First-principles data

[r²SCAN] interstitial C segregated to the IrAl(110)/WC-structured TaN(0001) interface with Ta termination of the TaN, most favourable interstitial site, a single solute atom per 1.14 nm², 9:16 in-plane cell ratio, misoriented by 5.9°, TaN strained -0.4%/-4.2% (remark: not checked against measurements; an idealized interface, with no sites tried inside the TaN): segregation energy from an interstitial site in bulk IrAl (negative if bound) = -4.38 eV